DFT results

Crystal	Symmetry	Functional	Volume [Å3/atom]
WHfTe3S	Cm	BEEF-vdW	27.2